## monoclinic ordered ZnIn2Se3.5S0.5 in Pm
HSE06+D3(BJ) results
remark: doubtful: it includes the strain energy of another functional's geometry
formation energy referenced to the R3m phases of ZnIn2S4 and ZnIn2Se4: 3.649 meV atom⁻¹